{"formula": "(SCl3)(BCl4)", "sg": "R3m", "xc": "r2SCAN+rVV10", "formation energy from the elements [eV atom⁻¹]": -0.7}
{"formula": "NdMnGe", "sg": "P4/nmm", "xc": "DFT-r2SCAN", "formation energy from the elements [eV atom⁻¹]": -0.7}
{"formula": "ZnInSnN3", "sg": "Cc", "xc": "DFT-r2SCAN", "formation energy from the elements [eV atom⁻¹]": -0.1}
{"formula": "K2PdP2", "sg": "Cmcm", "case": "ISPIN = 1", "xc": "DFT-r2SCAN", "formation energy from the elements [eV atom⁻¹]": -0.4}
{"formula": "C3H7O3Br", "sg": "P1", "xc": "r2SCAN+rVV10", "formation energy from the elements [eV atom⁻¹]": -0.4}
{"formula": "LaMoC2", "sg": "P63/mmc", "xc": "DFT-r2SCAN", "formation energy from the elements [eV atom⁻¹]": -0.2}
{"formula": "CsYTe2", "sg": "R-3m", "xc": "r2SCAN+rVV10", "formation energy from the elements [eV atom⁻¹]": -1.7}
{"formula": "Ba4CoTi3O11", "sg": "I4mm", "xc": "DFT-r2SCAN", "formation energy from the elements [eV atom⁻¹]": -3.1}